PBEsol0 gives LaSO in I4/mmm a theoretical smallest valence-to-conduction band gap at the same k-point of 3.643 eV. DFT (LDA) gives H6O2ICl in R3m (remark: doubtful: it relaxed to a cell whose proportions differ from the given one's by over 8%) a theoretical energy gap of 4.50 eV.